Simulation summary

Formula & Space group & Case & Method & Quadrupole coupling eQVzz/h of ¹¹⁵In [MHz] & Field-gradient asymmetry η & Net spin on the atom (in its Voronoi cell) [electrons] & Net s spin on the atom (in its PAW sphere) [electrons] & Net p spin on the atom (in its PAW sphere) [electrons] & Net d spin on the atom (in its PAW sphere) [electrons] \\
\hline
bixbyite indium oxide & Ia$\bar{3}$ & Hg substitutional on In, charge 0, spin 1/2, on the In site with 6 O at a mean 2.19 Å, about C2 symmetry, nucleus: In with 6 O at 2.16 to 2.19 Å, 2.19 Å from the atom with the most spin, mean of 2 alike & HSE06 & 159 & 0.04 & 0.000 & -0.002 & -0.001 & 0.002 \\